Computed values

CaPt₂InGe in P4/nmm, #129 / r²SCAN / plasma frequency ω_p: 5.12 eV / √⟨v_F²⟩: 6.48 ×10⁵ m/s / ρ·λ: 12.5 ×10⁻¹⁶ Ω m² / smallest intraband plasma frequency: 4.41 eV / largest intraband plasma frequency: 5.44 eV / product of bulk resistivity and mean free path (ρ_0λ) along the optimal axis: 10.5 ×10⁻¹⁶ Ω m²
YTiMnGe₂ in I-4m2, #119 / r²SCAN / plasma frequency ω_p: 1.83 eV / √⟨v_F²⟩: 2.26 ×10⁵ m/s / ρ·λ: 37.1 ×10⁻¹⁶ Ω m² / smallest intraband plasma frequency: 1.14 eV / largest intraband plasma frequency: 2.09 eV / product of bulk resistivity and mean free path (ρ_0λ) along the optimal axis: 30.5 ×10⁻¹⁶ Ω m²
V5Cr6Al in Immm / r²SCAN / plasma frequency ω_p: 3.34 eV / √⟨v_F²⟩: 2.81 ×10⁵ m/s / ρ·λ: 13.6 ×10⁻¹⁶ Ω m² / smallest intraband plasma frequency: 2.85 eV / largest intraband plasma frequency: 3.97 eV / product of bulk resistivity and mean free path (ρ_0λ) along the optimal axis: 10.1 ×10⁻¹⁶ Ω m²
Sr₅Ga₂As in I4/mcm, #140 / r²SCAN / plasma frequency ω_p: 1.83 eV / √⟨v_F²⟩: 3.22 ×10⁵ m/s / ρ·λ: 53.4 ×10⁻¹⁶ Ω m² / smallest intraband plasma frequency: 1.39 eV / largest intraband plasma frequency: 2.02 eV / product of bulk resistivity and mean free path (ρ_0λ) along the optimal axis: 44.0 ×10⁻¹⁶ Ω m²
Mg₂Zn₅ in Ibam, #72 / r²SCAN / plasma frequency ω_p: 6.54 eV / √⟨v_F²⟩: 10.1 ×10⁵ m/s / ρ·λ: 12.2 ×10⁻¹⁶ Ω m² / smallest intraband plasma frequency: 6.32 eV / largest intraband plasma frequency: 6.73 eV / product of bulk resistivity and mean free path (ρ_0λ) along the optimal axis: 11.6 ×10⁻¹⁶ Ω m²
Sc₆Mg₂C in Fm-3m, #225 / r²SCAN / plasma frequency ω_p: 1.53 eV / √⟨v_F²⟩: 1.39 ×10⁵ m/s / ρ·λ: 33.3 ×10⁻¹⁶ Ω m² / current spin polarization: -16 %
PrAg₂Ge₂ in I4/mmm, #139 / r²SCAN / plasma frequency ω_p: 4.33 eV / √⟨v_F²⟩: 8.28 ×10⁵ m/s / ρ·λ: 22.5 ×10⁻¹⁶ Ω m² / smallest intraband plasma frequency: 3.88 eV / largest intraband plasma frequency: 4.53 eV / product of bulk resistivity and mean free path (ρ_0λ) along the optimal axis: 22.1 ×10⁻¹⁶ Ω m²
Pd₂ZrSn in P6₃/mmc, #194 / r²SCAN / plasma frequency ω_p: 3.82 eV / √⟨v_F²⟩: 3.89 ×10⁵ m/s / ρ·λ: 15.2 ×10⁻¹⁶ Ω m² / smallest intraband plasma frequency: 2.67 eV / largest intraband plasma frequency: 4.29 eV / product of bulk resistivity and mean free path (ρ_0λ) along the optimal axis: 13.3 ×10⁻¹⁶ Ω m²